[r2SCAN] trigonal indium gallium aluminum arsenide (In3Ga2AlAs6) in P3m1: direction-averaged hole mass m_h (harmonic mean) = 0.112 m_0